At the DFT (PBEsol) level, β-Fe₂PO₅ (+0.5% [110] uniaxial strain) shows a magnetic moment of 0.00 μB per atom.